Computed values

Within CAM-B3LYP, CS$_{2}$ [Cmce] (biaxially strained by -0.8% in the (001) plane) is found to have a photon energy at which the absorption coefficient reaches 10 μm⁻¹ of 7.142 eV, a reflectivity at 589 nm of 8.700 %, a refractive index at 589 nm of 1.837, an Im(ñ) at 589 nm of 0.000, a refractive index at 193 nm of 2.470 and an Im(ñ) at 193 nm of 0.000. Within WC, Ti$_{2}$CoPd$_{2}$Si$_{4}$ [P$\bar{3}$m1] (remark: doubtful: it includes the strain energy of another functional's geometry) is found to have an enthalpy of formation of -0.49 eV/atom. TaMo$_{6}$ [R$\bar{3}$m] was studied in GGA-PBEsol, where its mean atomic volume equals 15.6 Å^3/atom. CuAgIrBr$_{6}$ [R3] (biaxially strained by -2.4% in the (0001) plane) was studied in optPBE-vdW (remark: doubtful: the smearing may have much effect on the result), where its total magnetic moment per atom equals 0.10 μ_B/atom. HfNbMnFe [F$\bar{4}$3m] was studied in HSE, where its electronic density of states near the Fermi level (within about 0.2 eV) equals 0.240 states/eV per atom and its mean Fermi speed equals 4.427 10⁵ m/s. Mo$_{3}$VO$_{8}$ [Pmm2] was studied in GGA-PBEsol, where its mean atomic volume equals 17.5 Å^3/atom. NiIn$_{4}$Ag [P4/mmm] (+1.5% biaxial strain in (001), no Poisson relaxation) was studied in LDA, where its electronic density of states near the Fermi level (within about 0.2 eV) equals 0.422 states/eV per atom. Hf2Ni3Cu3 [R32] was studied in HSE, where its electronic density of states near the Fermi level (within about 0.2 eV) equals 0.296 states/eV per atom. Within HSE, Pb4GaTaO8 [Cmmm] (on the lattice of Ba4GaTaO8) is found to have a theoretical smallest direct gap of 2.923 eV and a 50th-percentile optical transition energy of 6.393 eV. Within PET-OMat-S (machine-learned potential), K2SnHfSe4 [Imma] is found to have an enthalpy of formation of -1.10 eV/atom. Within PET-MAD-S 1.6 (machine-learned potential), V$_{3}$B$_{4}$ [Immm] (applied [001]–[010] shear of +4.5%) is found to have a strain energy of 12.06 meV atom⁻¹ and a shear stress of 10.29 GPa. Within MN12-SX, K2MgCl2I2 [I4/mmm] (at 1 GPa) is found to have a photon energy at which the absorption coefficient reaches 10 μm⁻¹ of 6.213 eV, a reflectivity at 589 nm of 8.265 %, a refractive index at 589 nm of 1.807, an Im(ñ) at 589 nm of 0.000, a refractive index at 193 nm of 2.425 and an Im(ñ) at 193 nm of 0.192. Within r²SCAN-L, Sc$_{3}$IrZn$_{2}$ [P4/mmm] is found to have an electronic density of states near the Fermi level (within about 0.2 eV) of 0.675 states/eV per atom. Within optB88-vdW, Rh$_{5}$Zn$_{4}$Al [P4/mmm] is found to have an electronic density of states near the Fermi level (within about 0.2 eV) of 0.513 states/eV per atom. Within LDA, Li8Sn [I4/mmm] is found to have an enthalpy of formation of -0.20 eV/atom. Within PET-MAD-S 1.6 (machine-learned potential), Ba$_{3}$Ag$_{2}$Bi$_{4}$ [C2/m] (remark: without LO-TO splitting) is found to have a highest Γ-point phonon frequency of 124 1/cm.